Calculated properties

formula & case & method & remark & result \\
\hline
amorphous mixed oxide of indium, gallium and zinc in the atomic proportions 1:4:1 & O atom (of a hydroxyl; neighbours Ga at 1.94 Å (which has 5 O), Ga at 1.95 Å (5 O); H at 0.969 Å; 0.97 Å from the defect) at interstitial H (charge +1; as a hydroxyl; nearest metals Ga at 2.5 Å, Ga at 2.6 Å, Ga at 2.6 Å, Ga at 3.1 Å and Ga at 3.2 Å) & r²SCAN ΔSCF & a learned potential made the glass; without the cell's charged background, about 0.2 eV higher per unit of positive charge & O 1s core-level binding energy shift relative to the O average in the defect-free film 1.04 eV \\
hydroxyl-covered hexagonal La2O3(0001) bearing 10.0 OH groups per square nanometer & O atom (bonded to H and C, and to La of the surface; donating an H bond to O) of intact adsorbed HCOOH, coverage 0.83 per nm² & PBEsol ΔSCF on r²SCAN+rVV10 geometries & its lab check passed, but had no case like this; one of several forms of this termination; the surface is metastable, as it has a lower form; the substrate's O line converged slowly; at best metastable, as a reacted form is lower; a bond of the surface opens; a little less sure, as it converged slowly & ΔEB(O 1s) relative to the substrate line 3.63 eV \\